First-principles data

r2SCAN+rVV10 predicts that Co2Ir in Cmcm has a calculated density of 14.25 g cm⁻³, an energy above the convex hull of competing phases of 44 meV per atom, a cohesive energy of 5.82 eV atom⁻¹ and a Fermi-level density of states of 0.86 per eV per atom.
r2SCAN+rVV10 gives BiInO2 in Pnma a calculated density of 8.89 g cm⁻³, an energy above the convex hull of competing phases of 61 meV per atom, a cohesive energy of 4.14 eV atom⁻¹ and a Fermi-level density of states of 0.13 per eV per atom.
DFT-r2SCAN predicts that Zr23S32 in P1 has a calculated density of 4.65 g cm⁻³, an energy above the convex hull of competing phases of 58 meV per atom, a cohesive energy of 5.91 eV atom⁻¹ and a Fermi-level density of states of 0.29 per eV per atom.
DFT-r2SCAN predicts that Li24CoNb7O32 in Cm has a calculated density of 3.93 g cm⁻³, an energy above the convex hull of competing phases of 20 meV per atom and a cohesive energy of 5.28 eV atom⁻¹.
DFT-r2SCAN predicts that AgSi15C16 in I-43m has a calculated density of 3.53 g cm⁻³, an energy above the convex hull of competing phases of 188 meV per atom and a cohesive energy of 6.18 eV atom⁻¹.
r2SCAN+rVV10 predicts that K2DyCl5 in Pnma has a calculated density of 3.36 g cm⁻³ and an energy above the convex hull of competing phases of -31 meV per atom.
DFT-r2SCAN gives Zr3MnFe8 in R3m a calculated density of 7.48 g cm⁻³, an energy above the convex hull of competing phases of -20 meV per atom, a cohesive energy of 4.98 eV atom⁻¹ and a Fermi-level density of states of 0.40 per eV per atom.
r2SCAN+rVV10 predicts that CsSbTe2 in R-3m has a calculated density of 5.45 g cm⁻³, an energy above the convex hull of competing phases of 22 meV per atom and a cohesive energy of 2.77 eV atom⁻¹.
r2SCAN+rVV10 predicts that Ta4SiTe4 in Pbam has a calculated density of 8.90 g cm⁻³, an energy above the convex hull of competing phases of -76 meV per atom, a cohesive energy of 5.93 eV atom⁻¹ and a Fermi-level density of states of 0.08 per eV per atom.
DFT-r2SCAN predicts that Al2GeTe in I-42d has a calculated density of 3.94 g cm⁻³, an energy above the convex hull of competing phases of -5 meV per atom and a cohesive energy of 3.60 eV atom⁻¹.
r2SCAN+D4 predicts that Th in Fm-3m has a calculated density of 12.21 g cm⁻³ and a Fermi-level density of states of 1.134 per eV per atom. Experimentally, it has a density of 11.5 g/cm³ (fcc, 293 K).
DFT-r2SCAN predicts that dicobalt silicide (Co2Si) in Pnma has a calculated density of 7.74 g cm⁻³, an energy above the convex hull of competing phases of 4 meV per atom, a cohesive energy of 5.02 eV atom⁻¹ and a Fermi-level density of states of 0.47 per eV per atom. Experiment gives it a density of 7.46 g/cm³ (X-ray).
r2SCAN+U predicts that Ho8Cr7O28(SO4) in I222 has a calculated density of 5.98 g cm⁻³ and an energy above the convex hull of competing phases of 8 meV per atom.
r2SCAN+rVV10 predicts that zircon-type LuPO4 in I41/amd has a calculated density of 6.58 g cm⁻³, an energy above the convex hull of competing phases of -196 meV per atom and a cohesive energy of 6.57 eV atom⁻¹. In the lab, LuPO4 (I41/amd) shows a density of 6.53 g/cm³.
DFT-r2SCAN predicts that Y3Ni4Si4 in Immm has a calculated density of 5.61 g cm⁻³, an energy above the convex hull of competing phases of 0 meV per atom, a cohesive energy of 5.37 eV atom⁻¹ and a Fermi-level density of states of 0.61 per eV per atom.
r2SCAN+rVV10 gives Sm2Rh2Cu in Immm a calculated density of 9.59 g cm⁻³, an energy above the convex hull of competing phases of -2 meV per atom and a Fermi-level density of states of 0.55 per eV per atom.
DFT-r2SCAN gives Li2CuSn in F-43m a calculated density of 5.32 g cm⁻³, an energy above the convex hull of competing phases of -11 meV per atom, a cohesive energy of 2.91 eV atom⁻¹ and a Fermi-level density of states of 0.25 per eV per atom.
DFT-r2SCAN gives LaMn6Sn6 in P6/mmm a calculated density of 7.34 g cm⁻³, an energy above the convex hull of competing phases of 31 meV per atom, a cohesive energy of 3.49 eV atom⁻¹ and a Fermi-level density of states of 0.62 per eV per atom.
DFT-r2SCAN predicts that Sc3HgN in Pm-3m has a calculated density of 6.70 g cm⁻³, an energy above the convex hull of competing phases of -106 meV per atom, a cohesive energy of 4.71 eV atom⁻¹ and a Fermi-level density of states of 0.16 per eV per atom.
DFT-r2SCAN gives BaLu2O4 in Pnma a calculated density of 8.82 g cm⁻³, an energy above the convex hull of competing phases of -1 meV per atom and a cohesive energy of 6.73 eV atom⁻¹.
DFT-r2SCAN gives Hf2Ta2Al3 in P6/mmm a calculated density of 10.70 g cm⁻³, an energy above the convex hull of competing phases of -11 meV per atom, a cohesive energy of 6.04 eV atom⁻¹ and a Fermi-level density of states of 0.47 per eV per atom.
DFT-r2SCAN gives Bi2SbTe3 in P-3m1 a calculated density of 7.19 g cm⁻³, an energy above the convex hull of competing phases of 11 meV per atom, a cohesive energy of 2.54 eV atom⁻¹ and a Fermi-level density of states of 0.02 per eV per atom.
r2SCAN+rVV10 gives Mg2HgCdS4 in I-42m a calculated density of 4.27 g cm⁻³, an energy above the convex hull of competing phases of 44 meV per atom and a cohesive energy of 3.31 eV atom⁻¹.
r2SCAN+rVV10 gives Sc5Ge2Sb2 in Cmce a calculated density of 5.20 g cm⁻³, an energy above the convex hull of competing phases of -21 meV per atom, a cohesive energy of 4.91 eV atom⁻¹ and a Fermi-level density of states of 0.76 per eV per atom.
DFT-r2SCAN gives τ-Hf2Ni21B6 a calculated density of 9.55 g cm⁻³, an energy above the convex hull of competing phases of -14 meV per atom, a cohesive energy of 5.47 eV atom⁻¹ and a Fermi-level density of states of 0.65 per eV per atom.
DFT-r2SCAN gives CeVN2 in Pmmn a calculated density of 7.48 g cm⁻³, an energy above the convex hull of competing phases of 39 meV per atom, a cohesive energy of 6.04 eV atom⁻¹ and a Fermi-level density of states of 0.60 per eV per atom.
DFT-r2SCAN predicts that Cu2ZnSnTe2Se2 in P1 has a calculated density of 5.83 g cm⁻³, an energy above the convex hull of competing phases of 31 meV per atom and a cohesive energy of 3.13 eV atom⁻¹.
DFT-r2SCAN gives KNaGdTaO5 in P4/nmm a calculated density of 6.05 g cm⁻³, an energy above the convex hull of competing phases of -12 meV per atom and a cohesive energy of 6.09 eV atom⁻¹.
r2SCAN+U gives SrMn(SeO3)2 in P21/c a calculated density of 4.14 g cm⁻³ and an energy above the convex hull of competing phases of -5 meV per atom.
DFT-r2SCAN gives Pr2Ir3Ge5 in Ibam a calculated density of 10.86 g cm⁻³, an energy above the convex hull of competing phases of -29 meV per atom and a Fermi-level density of states of 0.35 per eV per atom.
PBE0 gives Zn7Ta8VO28 in P1 a calculated density of 7.22 g cm⁻³ and an energy above the convex hull of competing phases of 20 meV per atom.
DFT-r2SCAN predicts that Bi7O5F11 in C2 has a calculated density of 8.49 g cm⁻³, an energy above the convex hull of competing phases of -12 meV per atom and a cohesive energy of 3.90 eV atom⁻¹.